Computed values

fcc Ru, (110) surface plane, 8.1 Å film | DFT (PBE) | DOS within ~0.2 eV of EF 1.258 states/eV per atom
orthorhombic PtSi [Pnma] | DFT (PBE) | DOS within ~0.2 eV of EF 0.234 states/eV per atom
rock-salt MnO [Fm-3m, cubic], (001) surface plane, 17.4 Å film | DFT (PBEsol) (remark: not the ground state) | DOS within ~0.2 eV of EF 0.482 states/eV per atom | spin polarization around the Fermi energy 24.22 % | maximum local spin moment 4.269 Bohr magnetons
NiCdSn₂, (10-10)-cut slab, about 7 Å thick (on the ordered crystal's own axes), with Ge for the outermost Sn | DFT (PBE) | DOS within ~0.2 eV of EF 0.492 states/eV per atom